V4Cr2Mn3 (P-3m1), (10-10) surface, 13.9 Å film
functional: HSE
theoretical energy band gap: 0.00 eV

tantalum molybdenum nitride TaMoN (R3m), (112̄0)-oriented surface, film thickness 4.4 Å
functional: BEEF-vdW
electron work function: 3.90 eV

intermetallic LaAl₄ (I4/mmm), neutral aluminum vacancy defect (Vac_Al) (5-fold site), 25-atom supercell
functional: HSE
density of states within about 0.4 eV of the Fermi energy: 0.372 states/eV per atom

Fr2TaOCl5 (I4mm)
functional: SOGGA
remark: doubtful: it includes the strain energy of another functional's geometry
E_form: -1.88 eV atom⁻¹

intermetallic MgZnAl (P31m), neutral aluminum-on-zinc antisite (Al_Zn) (next to 3 Al and 6 Mg), 27-atom supercell
functional: MN15-L
density of states within about 0.4 eV of the Fermi energy: 0.317 states/eV per atom

BaH₂O₇Cl₂ (C2/c), tellurium incorporated on the chlorine sublattice (Te_Cl), 1 out of 4
functional: GGA-PBEsol
substitutional energy: -1.46 eV

Na2InBiI6 (R3), neutral Na vacancy (site 2 of 2), 40-atom cell, from the pure elements
functional: HSE
remark: doubtful: it includes the strain energy of another functional's geometry
defect formation energy: 2.99 eV

yttrium hexaboride (Pm3̄m), tungsten incorporated on the yttrium sublattice (W_Y), 1 out of 4
functional: N12
density of states within about 0.4 eV of the Fermi energy: 0.185 states/eV per atom

lithium barium niobium oxide Li₃BaNb₄O₁₂ (Im3̄)
functional: rMS-RPBEl
density of states within about 0.4 eV of the Fermi energy: 0.139 states/eV per atom

manganese nickel sulfide MnNiS₄, phosphorus incorporated on the sulfur sublattice (P_S) (next to 1 Mn and 2 Ni) in a sheet, 1 out of 24
functional: HSE
remark: doubtful
valence band maximum below the vacuum level: 5.98 eV

intermetallic PdCu₅ (Cmmm)
functional: optB88-vdW
density of states within about 0.2 eV of the Fermi energy: 0.293 states/eV per atom

Mg3Cd2HgTe6 (P3m1), Li substituting for Hg, 1 in 4
functional: r²SCAN
unit-cell edge length a: 4.588 Å
unit cell dimension c: 22.58 Å
average nearest-neighbor distance at the 4-coordinate dopant site: 2.752 Å
ΔV_atom/V_atom: -0.752 %

ordered HfS₁.₅Se₀.₅ (P2₁/m), neutral sulfur vacancy defect (Vac_S) (site 2 of 3), 24-atom supercell, referenced to the pure elements
functional: rVV10
remark: doubtful
defect formation energy: 4.27 eV

Mo7CrN8 (P3m1), F substituting for N (site 4 of 4), 12.5% F
functional: HSE12s
density of states within about 0.4 eV of the Fermi energy: 0.306 states/eV per atom

LaPd2O4 (I41/a), neutral La-on-Pd antisite, 28-atom cell
functional: GGA-PBEsol
density of states within about 0.4 eV of the Fermi energy: 0.519 states/eV per atom

SnGeBi₄Se₈ (Cm)
functional: rev-vdW-DF2
E_form: -0.36 eV atom⁻¹

CdMn2Br6, Se substituting for Br in a sheet, 1 in 24
functional: HSE
E_vac − E_CBM: 6.02 eV

Hf₃Pt₂PdZnIn₂ (Amm2), (010)-oriented surface, film thickness 12.9 Å
functional: GGA-PBEsol
E_surf: 1.87 J/m^2

intermetallic TiPdNiSn (F4̄3m), (110)-oriented surface, film thickness 8.8 Å
functional: r²SCAN
⟨dNN⟩: 2.574 Å
slab thickness between the outermost nuclei: 7.163 Å
smallest interatomic separation: 2.513 Å

Fe10Si (C2/m), (100) surface, 9.9 Å film
functional: HSE
remark: doubtful: it includes the strain energy of another functional's geometry
E_surf: 2.05 J/m^2

K2NaSbCl6 (R3), Ra substituting for K (site 2 of 2), 1 in 8
functional: r²SCAN
substitutional energy: -0.50 eV

scandium osmium germanide ScOsGe (P6̄2m), silicon incorporated on the germanium sublattice (Si_Ge) (next to 6 Os and 3 Sc), 1 out of 9
functional: GGA-PBEsol
substitutional energy: -1.28 eV

potassium lanthanum fluoride K₃LaF₆ (C2/m)
functional: GGA-PBEsol
lowest zone-centre optic mode frequency (negative when imaginary): -39.82 cm-1

scandium tin nitride Sc₃SnN₂ (P6₃/mmc), carbon incorporated on the nitrogen sublattice (C_N), 1 out of 12
functional: r²SCAN
substitutional energy: 2.46 eV

Cs2TaBr6 (P-3m1)
functional: HSE
theoretical energy band gap: 0.00 eV

intermetallic LaPdIn₂, (001)-oriented slab, about 11 Å thick, with zinc in place of the outermost indium
functional: HSE
theoretical energy band gap: 0.00 eV

intermetallic Ti₆CuAl (P6̄m2), neutral interstitial titanium (Tiᵢ), 24-atom supercell, referenced to the pure elements
functional: r2SCAN-L
remark: doubtful: it includes the strain energy of another functional's geometry
defect formation energy: 2.34 eV

Sc₆Te₂Se (C2/m), neutral scandium vacancy defect (Vac_Sc) (next to 2 Se), 27-atom supercell
functional: r2SCAN+SOC
density of states within about 0.4 eV of the Fermi energy: 0.789 states/eV per atom

indium silver gold arsenide In₄AgAu₃As₈ (P1̄)
functional: GGA-PBEsol
E_form: -0.09 eV atom⁻¹

In4Al2P5As (Pmm2), Ti substituting for Al (site 1 of 2), 1 in 4
functional: r²SCAN
largest atomic spin magnetic moment: 0.832 μB

intermetallic TaRh (P2/m)
functional: r2SCAN+SOC
density of states within about 0.2 eV of the Fermi energy: 0.892 states/eV per atom

B2 TiCo (Pm-3m), Pd substituting for Ti, 1 in 16
functional: MS-PBEl
density of states within about 0.4 eV of the Fermi energy: 0.571 states/eV per atom
spin polarisation of the electronic states near the Fermi level: 47.53 %
M_tot per cell: 11.87 μB
largest atomic spin magnetic moment: 1.284 μB